According to WC, omeiite (OsAs2) [Pnnm] has a bulk modulus of 183 GPa. According to PET-MAD-S 1.6 (machine-learned potential), hexagonal Al$_5$AsC$_3$ [P6$_3$mc] has a bulk modulus of 124 GPa. According to PET-OMAD-S (machine-learned potential), In2PSb [P-4m2] has a bulk modulus of 51 GPa. According to PET-MAD-S 1.6+D3(BJ) (machine-learned potential), CdZn3S3Se [P3m1] has a bulk modulus of 69 GPa. According to PW91, Ag has a bulk modulus of 92 GPa. As measured, it has a bulk modulus of 100 GPa (approximate value). At the r2SCAN meta-GGA level, cubic Cd$_3$Li [Pm$\bar{3}$m] shows a bulk modulus of 46 GPa. At the MACE-MPA-0 (machine-learned potential) level, monoclinic Al$_4$As$_5$In$_2$P [Cm] shows a bulk modulus of 71 GPa. According to GGA-PBE, cubic Al$_3$Co [Pm$\bar{3}$m] has a bulk modulus of 125 GPa. At the rVV10 level, WMo3Te8 [Imm2] shows a bulk modulus of 40 GPa. According to GGA-PBEsol, cubic CCr$_4$N$_3$ [Pm$\bar{3}$m] (under 7.5 GPa pressure) has a bulk modulus of 333 GPa. At the GGA-PBEsol level, tetragonal NSSn$_2$ [P4/mmm] shows a bulk modulus of 76 GPa. According to GGA-PBEsol, cubic Co$_4$MoNb [F$\bar{4}$3m] has a bulk modulus of 279 GPa.